Calculated properties

* Rb2 Te3 (Immm): DFT-HSE06 calculated minimum direct energy gap 1.30 eV, bandgap calculated with spin–orbit coupling (SOC) 1.11 eV, calculated Eg^dir (with SOC) 1.20 eV
* O8 P2 Sr1 Zr1 (P-1): DFT-r2SCAN calculated minimum direct energy gap 4.92 eV